First-principles data

Crystal & Space group & Case & Method & Result \\
\hline
SrCuTeO6 & P-31c & +2.4% biaxial strain in the (0001) plane & r2SCAN & density of states within about 0.4 eV of the Fermi level 0.495 states/eV per atom; energy relative to the unstrained cell 10.78 meV/atom; mean in-plane stress, positive in tension 5.407 GPa \\
hexagonal La$_2$Pt$_8$NiPd & P6/mmm, hexagonal & -1% (10$\bar{1}$0) biaxial strain & r2SCAN & density of states within about 0.4 eV of the Fermi level 0.672 states/eV per atom; energy relative to the unstrained cell 3.352 meV/atom; mean in-plane stress, positive in tension -3.086 GPa \\
orthorhombic MnCo$_5$Tl$_6$ & Cmmm, orthorhombic & +2% (001) biaxial strain & PBEsol & density of states within about 0.4 eV of the Fermi level 1.023 states/eV per atom; spin polarisation near the Fermi level -43.37 %; largest spin moment on one atom 3.608 μB; energy relative to the unstrained cell 4.716 meV/atom; mean in-plane stress, positive in tension 2.239 GPa \\
Sr9Cd4Bi9 & Pbam & +1% biaxial strain in the (010) plane & HSE06 & density of states within about 0.4 eV of the Fermi level 0.245 states/eV per atom; energy relative to the unstrained cell 1.323 meV/atom; mean in-plane stress, positive in tension 0.580 GPa \\